Crystal, Space group, System, Functional, Remark, Result, observed
zinc-blende SnSi, -, -, PET-MAD-S 1.6 (machine-learned potential), -, volume 27.4 Å³ per atom, -
(10-10) wurtzite indium(III) nitride surface, "P63mc, no. 186", 9.3 Å film, RPBE, -, ionization energy 4.90 eV, -
In3AlGa2S3Se3, -, "Te_Se defect in a sheet, 1 in 9", vdW-DF, doubtful, electron affinity 3.98 eV, -
(100) Ti3Ta2NbC6 surface, "C2/m, no. 12", 14.0 Å film, DFT (PBE), -, mean distance to the nearest neighbour 2.153 Å; distance between the film's outermost nuclei 12.48 Å; shortest distance between two atoms 2.055 Å, -
KH (potassium hydride), "Fm-3m, no. 225", "(110)-oriented surface, 4.0 Å film", LAK, -, electron affinity 0.72 eV, -
Al3InP4, P-43m, "neutral In-on-Al antisite, 32-atom cell", DFT (PBEsol), -, mean outward shift of the defect site's first shell of neighbours 0.139 Å; largest shift of a host atom 0.140 Å, -
TaNb3N4, "Fmm2, no. 42", "B_N defect (next to 4 Nb and 2 Ta), 12.5% B", DFT (PBEsol), -, lattice constant a 5.713 Å; lattice constant b 5.917 Å; lattice constant c 10.24 Å; mean distance from the doped site to its 6 nearest neighbours 2.234 Å; change in volume per atom 1.761 %, -
(110) MgLu2Ga surface, "Fm-3m, no. 225", 10.0 Å film, DFT (PBEsol), -, density of states within about 0.2 eV of the Fermi level 0.627 states/eV per atom, -
Cd2Zn2S3Se, "P3m1, no. 156", -, HSE06 hybrid DFT, -, computed widest gap near the Fermi level 1.893 eV; computed gap between filled and empty levels 1.893 eV, -
CaZn5B2N6, "I4/mmm, no. 139", -, MACE-MPA-0 (machine-learned potential), -, volume 11.6 Å³ per atom, -
β-gallium monosulfide, -, "nanosheet, 1 layer", optB88-vdW, -, computed smallest direct gap 2.757 eV, "bulk GaS (hexagonal, P63/mmc): smallest direct gap 3.05 eV"
TaWS4, "Cm, no. 8", -, PBE+D3(BJ), -, formation energy -1.07 eV per atom, -
CaMgF4, "P4/mmm, no. 123", "Sc_Ca defect, 1 in 4", DFT (PBEsol), "doubtful: the moment doesn't fit the electron count, so bands are partly filled on this k-mesh", net spin moment of the cell 0.719 μB; largest spin moment on one atom 0.528 μB, -
MoTaS2Se2, P-6m2, "As substituting for S, 1 in 8", r2SCAN+rVV10, -, density of states within about 0.4 eV of the Fermi level 0.388 states/eV per atom, -
Y2AlSnSi2, "P-1, no. 2", -, DFT (PBEsol), -, lattice constant a 4.148 Å; lattice constant b 5.450 Å; lattice constant c 5.900 Å; density 5.114 g/cm³; mean distance to the nearest neighbour 2.770 Å; mean distance from Sn to its 12 nearest neighbours 3.080 Å, -
Li2MgPb, P63/mmc, "(0001) surface, 17.3 Å film", DFT (PBEsol), "doubtful: the k-mesh, or the interpolation on it, may be too coarse", work function 2.94 eV, -